Within r2SCAN ΔSCF on r2SCAN+rVV10 geometries, a C atom (in C3H9HfO3; bonded to 3 H and O; C-O 1.40 Å; one of 2 alike) of reacted Hf(OMe)4 (split into C3H9HfO3 (on O and Si) and CH3O (on Si)) on dried a-SiO₂ slab with a free OH coverage of 1.4 nm⁻² and strained Si exposed at the surface (adsorption density 0.69 nm⁻²) (remark: not checked against measurements; one small patch, and a learned potential made the glass; the surface is metastable, as it has a lower form; other products may be lower) is found to have a core-level C 1s binding-energy shift (relative to C bonded to 3 H and O in gaseous Hf(OMe)4) of -0.31 eV, an initial-state part of the C 1s shift (relative to C bonded to 3 H and O in gaseous Hf(OMe)4) of 0.29 eV and a final-state (screening) part of the C 1s shift (relative to C bonded to 3 H and O in gaseous Hf(OMe)4) of -0.60 eV.

Within PBEsol ΔSCF on r2SCAN+rVV10 geometries, a C atom (in C5H13O2Si; bonded to 2 H, C and Si) of the adsorbed product of the step N-H* + Si(nPr)(OMe)3 → N-Si(nPr)(OMe)2* + MeOH on β-Si₃N₄ (0001) with surface densities of 6.0 nm⁻² for NH₂ and 6.0 nm⁻² for NH (adsorption density 0.67 nm⁻²) (remark: not checked against measurements; the product may have lower forms) is found to have a core-level C 1s binding-energy shift (relative to C bonded to 2 H, C and Si in gaseous Si(nPr)(OMe)3) of -1.33 eV.

A C atom (in CH3; bonded to 3 H, and to Al of the surface) of reacted SiMe3F (split into C2H6FSi (on Al and O) and CH3 (on Al)) on bare, unpassivated (0001) surface of the α polymorph of Al₂O₃ (adsorption density 0.73 nm⁻²) was studied in HSE06 ΔSCF on r2SCAN+rVV10 geometries (remark: not checked against measurements; other products may be lower), where its core-level C 1s binding-energy shift (relative to C bonded to 3 H and Si in gaseous SiMe3F) equals -1.92 eV.

Within PBEsol ΔSCF on r2SCAN+rVV10 geometries, a C atom (in C2H5; bonded to 3 H and C, and to Mo of the surface) of reacted GaEt3 (split into C4H10Ga (on Mo) and C2H5 (on Mo)) on uncovered (110) face of molybdenum (adsorption density 0.89 nm⁻²) (remark: not checked against measurements; other products may be lower) is found to have a core-level C 1s binding-energy shift (relative to C bonded to 3 H and C in gaseous GaEt3, after adding the adsorbate-free surface's work function) of -0.58 eV.

A C atom (bonded to H and 2 O) of intact adsorbed HCOOH on O-precovered Ru(0001) (0.25 ML, hcp sites, 2×2) (adsorption density 0.99 nm⁻²) was studied in r2SCAN ΔSCF on r2SCAN+rVV10 geometries (remark: not checked against measurements), where its core-level C 1s binding-energy shift (relative to C bonded to H and 2 O in gaseous HCOOH, after adding the adsorbate-free surface's work function) equals -3.02 eV, its initial-state part of the C 1s shift (relative to C bonded to H and 2 O in gaseous HCOOH, after adding the adsorbate-free surface's work function) equals 1.31 eV and its final-state (screening) part of the C 1s shift (relative to C bonded to H and 2 O in gaseous HCOOH, after adding the adsorbate-free surface's work function) equals -4.33 eV.

Within PBEsol ΔSCF on r2SCAN+rVV10 geometries, a C atom (in C4H12NSi; bonded to 3 H and N; one of 2 alike) of reacted SiMe2(NMe2)2 (split into C4H12NSi (on Al and N) and C2H6N (on Al)) on clean AlN(101̄0) slab (adsorption density 1.08 nm⁻²) (remark: not checked against measurements; other products may be lower) is found to have a core-level C 1s binding-energy shift (relative to C bonded to 3 H and N in gaseous SiMe2(NMe2)2) of -0.12 eV.

Within HSE06 ΔSCF on r2SCAN+rVV10 geometries, a C atom (in C6H6N; bonded to N and 2 C) of the adsorbed product of the step OH* + aniline → NHPh* + H2O on surface-hydroxylated m-ZrO₂(1̄11) (4.5 OH_br/nm²) (adsorption density 0.75 nm⁻²) (remark: not checked against measurements; the product may have lower forms) is found to have a core-level C 1s binding-energy shift (relative to C bonded to N and 2 C in gaseous aniline) of -1.32 eV.

A C atom (bonded to 2 H and 2 C) of intact adsorbed (2,4-dimethylpentadienyl)(ethylcyclopentadienyl)ruthenium on uncovered (110) face of tungsten (adsorption density 0.88 nm⁻²) was studied in RPBE ΔSCF on r2SCAN+rVV10 geometries (remark: not checked against measurements; partly dissociated, with a bond stretched by over 18%), where its core-level C 1s binding-energy shift (relative to C bonded to 2 H and 2 C in gaseous Ru(EtCp)(dmpd), after adding the adsorbate-free surface's work function) equals -0.72 eV.